{"formula": "rhombohedral HTaO3", "sg": "#167", "xc": "PET-OMat-S (machine-learned potential)", "volume [Å³/atom]": 9.1}